Simulation summary

Task: estimate the HISS result for P2Pt2SrY (space group P-3m1, No. 164).
Answer: computed band gap 0.00 eV

Q: What does rVV10 give for the (1 0 0) face of BaGe2Mg2 (space group I4/mmm, No. 139) (thickness t = 9.2 Å)?
A: The computed band gap is 0.00 eV.

Task: estimate the mBEEF result for the (0 1 0) face of SSe2Y2 (space group Immm, No. 71) (thickness t = 8.4 Å).
Answer: computed band gap 2.05 eV

Q: What does DFT-HSE06 give for GaRu2Sc4Zn (space group R-3m, No. 166)?
A: The computed band gap is 0.00 eV.

Task: estimate the DFT-PBEsol result for the (001) surface of BaAsF (space group Cmcm) (10.7 Å film).
Answer: computed band gap 0.00 eV

Q: What does DFT (LDA) give for the (0001) face of Ru3V (space group P63/mmc, No. 194) (thickness t = 8.4 Å)?
A: The computed band gap is 0.00 eV.

Q: What does optB88-vdW give for Ge4NiPdPt6 (space group Pm, No. 6)?
A: The computed band gap is 0.00 eV.

Q: What does vdW-DF2 give for the (0 1 0) face of Fe5Ni (space group C2/m, No. 12) (thickness t = 14.6 Å) (remark: not the ground state)?
A: The computed band gap is 0.00 eV.

Q: What does HSE12 give for Al2Mg6Sr (space group P4/mmm, No. 123)?
A: The computed band gap is 0.00 eV.

Q: What does DFT-PBEsol give for InOTi3 (space group Cmcm, No. 63)?
A: The computed band gap is 0.00 eV.

Task: estimate the DFT-HSE06 result for Ga2SSe2 (space group Cm, No. 8).
Answer: computed band gap 2.42 eV

Q: What does DFT-PBEsol give for the (1 1 0) face of CoCrV4 (space group P4/mmm, No. 123) (thickness t = 6.1 Å)?
A: The computed band gap is 0.00 eV.